[r²SCAN] Ba₂LaSbO₆ (C2/m): mean atomic volume = 16.2 Å³ per atom
[r²SCAN] NbV₂Al (Fm3̄m): average second-order on-site IFC of Nb atoms = 214 N/m, average second-order on-site IFC of V atoms = 159 N/m, average second-order on-site IFC of Al atoms = 145 N/m